| Compound | Symmetry | Case | Functional | Remark | O 1s initial-state CLS (binding-energy scale, perfect-crystal reference) of one atom at a distance of 3.3 Å from the defect centre [eV] | O 1s initial-state CLS (binding-energy scale, perfect-crystal reference) of one atom at a distance of 3.5 Å from the defect centre [eV] | O 1s initial-state CLS (binding-energy scale, perfect-crystal reference) of one atom at a distance of 3.7 Å from the defect centre [eV] | O 1s initial-state CLS (binding-energy scale, perfect-crystal reference) of one atom at a distance of 3.8 Å from the defect centre [eV] |
|---|---|---|---|---|---|---|---|---|
| monoclinic HfO2 | P2_1/c | pair made of a W dopant on a Hf site and a C dopant on an O site (W_Hf–C_O), charge +2, on the O site with 3 Hf at 2.04 to 2.14 Å | DFT (r2SCAN) | such values missed their lab check | 0.38 | 0.45 | 0.32 | 0.54 |